Calculated properties

| compound | space group | method | bulk modulus K [GPa] |
|---|---|---|---|
| trigonal Cs3RbNa2As2 | P3m1 | MACE-MPA-0 (machine-learned potential) | 8 |
| monoclinic Hf4Se5S3 | Pm | PET-OMat-S+D3(BJ) (machine-learned potential) | 38 |
| rhombohedral MgY2Ni9 | R3m | SevenNet-0 (machine-learned potential) | 137 |
| rhombohedral Au3TaSeS3 | R3m | r2SCAN | 36 |
| LaPtAs | P-6m2 | PBEsol | 113 |
| FeRu3Co2Ni2 | Fmm2 | PET-OMat-S (machine-learned potential) | 176 |
| rhombohedral Cs3Rb2AuBiSb | R3m | PBEsol | 15 |
| hexagonal RhZn2Al6 | P-62m | PBEsol | 95 |
| monoclinic Sc2GaAlN4 | C2/m | MACE-MPA-0 (machine-learned potential) | 213 |
| Ti5Pt4Pd | P4/mmm | PBEsol | 209 |
| tetragonal Ag2Fe2Rh8AlGa3 | I4/mmm | PBEsol | 209 |
| orthorhombic Sn2SSe2Te | Imm2 | PBEsol | 34 |